First-principles data

AlGaIn2O6 (P-6m2, hexagonal), +2.4% strain applied along the [0001] axis; SevenNet-l3i5 (machine-learned potential); total energy per atom referenced to zero strain: 4.086 meV/atom; stress along the uniaxial loading direction (positive for tension): 4.747 GPa
FeRu (Cm, monoclinic), -1% biaxial strain parallel to (001); MACE-MPA-0 (machine-learned potential); total energy per atom referenced to zero strain: 2.212 meV/atom; mean in-plane normal stress in the tension-positive convention: -2.890 GPa